At the r²SCAN level, the (10-10) facet of SrAu5 in P6/mmm (terminated by a half-occupied layer of Au, with Au beneath) shows an Au surface-atom displacement along the outward normal, referenced to the slab center of -0.24 Å. According to r²SCAN, the (111) surface of Cu2O in Fd-3m (ending in half a plane of Cu over O) has a Cu surface-atom displacement along the outward normal, referenced to the slab center of -1.28 Å. At the r²SCAN level, migration of the Te_Si–V_Si pair in 4H-SiC in P63mc (charge state -2) shows a migration energy for two-dimensional diffusion in the (0 0 1) plane of 4.37 eV, a highest transition state energy for dopant hopping of 2.14 eV and an upper bound on the 3D migration barrier of 4.99 eV. According to r²SCAN, the Lu-vacancy pair (Lu_Hf–V_O) in m-HfO2 has a pairing energy (isolated defects minus complex) for Lu_Hf′ + V_O^{••} → (Lu_Hf-V_O)^{•} of 0.74 eV, a pairing energy (isolated defects minus complex) for Lu_Hf′ + V_O^{•} → (Lu_Hf-V_O)^{×} of 0.48 eV, a pairing energy (isolated defects minus complex) for Lu_Hf′ + V_O^{×} → (Lu_Hf-V_O)′ of 0.00 eV and a pairing energy (isolated defects minus complex) for Lu_Hf′ + V_O′ → (Lu_Hf-V_O)′′ of -0.28 eV. According to r2SCAN+rVV10, the (001) surface of SnGe3Te4 in Pmmm (ending in GeTe over GeTe and GeTe and, on the other side, ending in SnTe over GeTe) has an avg. surface energy γ_s of 0.46 J/m2 and a mean surface stress (f_xx + f_yy)/2 (tension positive) of 0.6 N/m. According to HSE, an O interstitial in TeSeO4 in Cc (remark: further charges may be stable) has a (0/2-) thermodynamic transition level above the valence band edge of 1.61 eV and a (0/2-) thermodynamic transition level below the conduction band edge of 2.58 eV. At the HSE level, the (001) surface of scheelite-type CaMoO4 in I41/a (ending in 2 O over CaMo, from the bulk band edges) shows a CBM depth below vacuum of 3.67 eV. At the r²SCAN level, the (100) surface of GaAl3P4 in P-43m (ending in Ga (out of GaAl) over 2 P, from the bulk band edges) shows an ionisation energy of 5.52 eV. According to r²SCAN, the (001) facet of CePdIn4 in Cmcm (terminated by a half-occupied layer of CePdIn, with In beneath) has an E_surf of 1.01 J/m2. According to r2SCAN+rVV10, the (101) facet of KAlTe2 in I4/mcm (Te-terminated, with KAl beneath) has an E_surf of 0.47 J/m2. At the HSE level, the N-vacancy pair (N_Se–V_Zn) in ZnSe (remark: the host may rearrange around N_Se–v_Zn(+1); N_Se–v_Zn can rearrange into a lower defect) shows a spin magnetic moment in the +1 charge state of 2 μB. At the r2SCAN+rVV10 with HSE06 band edges level, S vacancy in SbS2 in C2/m (site 4i at 0.42 0 0.45) shows a ZPL (h⁺ capture at q = -2) of 0.97 eV, a reorganisation energy λ for hole capture by a centre of charge -2 of 0.60 eV, a mean phonon energy E_ph for capture of a hole by the -2 charge state of 14 meV, a lower bound on the HR factor for hole capture at charge -2 of 41.9 and a crossing-point barrier for nonradiative multiphonon hole capture by the center in charge state -2 of 0.06 eV. According to r2SCAN with HSE06 band edges, substitutional C on the O site in NASICON-type RbZr2(PO4)3 (site 36f at 0.05 0.21 0.2, in the growth that favours it most) (remark: further charges may be stable) has a formation energy for E_F in the middle of the band gap of 4.42 eV. According to r2SCAN+rVV10, Ta2CTeSe in P3m1 has a shortest Ta–C bond length of 2.23 Å, a shortest Ta–Se bond length of 2.61 Å and a shortest Ta–Te bond length of 2.82 Å. According to r2SCAN with HSE06 band edges, substitutional N on the O site in fergusonite LaNbO4 in C2/c (site 8f at 0.24 0.47 0.18, in the growth that favours it most) has an energy of formation for net charge +3 with the electron chemical potential at the VBM of -2.57 eV, an energy of formation for net charge +2 with the electron chemical potential at the VBM of -1.48 eV, an energy of formation for net charge 0 with the electron chemical potential at the VBM of 2.52 eV and an energy of formation for net charge -1 with the electron chemical potential at the VBM of 4.48 eV. According to HSE, substitutional Ni on the Mg site in Cu2MgTiS4 in I-42m has an acceptor ionization energy (0/-) of 1.23 eV and a (0/-) thermodynamic transition level below the conduction band edge of 0.72 eV.